Computed values

HfO2 in Pca21, Br on O's site, on the 4a site with 3 Hf + 1 O neighbours at a mean 2.21 Å / HSE06 (remark: this charge state isn't settled) / shortest Br–Hf separation, defect charge -3: 2.48 angstrom / displacement of Br from the lattice site in charge state -3: 0.32 angstrom / shortest Br–Hf separation, defect charge -4: 2.49 angstrom / displacement of Br from the lattice site in charge state -4: 0.30 angstrom / shortest Br–Hf separation, defect charge -5: 2.47 angstrom / displacement of Br from the lattice site in charge state -5: 0.24 angstrom
HfO<sub>4</sub>Zr in Cmmm, No. 65, substitutional bromine on the oxygen site, occupying the 4g lattice site, which has 1 hafnium and 2 zirconium nearest neighbours at 2.10 Å on average / r2SCAN / shortest Br–Hf separation, defect charge +1: 2.48 angstrom / displacement of Br from the lattice site in charge state +1: 0.46 angstrom / shortest Br–Hf separation, defect charge 0: 2.48 angstrom / displacement of Br from the lattice site in charge state 0: 0.36 angstrom